Calculated properties

C15H11ClN2O3 (P-1)
functional: r2SCAN+rVV10
enthalpy of formation: -0.09 eV/atom

MgInVO$_4$ (P4$_1$22, #91)
functional: r2SCAN+U
enthalpy of formation: -2.46 eV/atom

ZrFe$_4$Ga$_8$ (I4/mmm, #139)
functional: r²SCAN
enthalpy of formation: -0.20 eV/atom

C$_8$H$_{17}$Cl$_4$N$_3$O$_4$Sn (Ima2, #46)
functional: r2SCAN+rVV10
enthalpy of formation: -0.57 eV/atom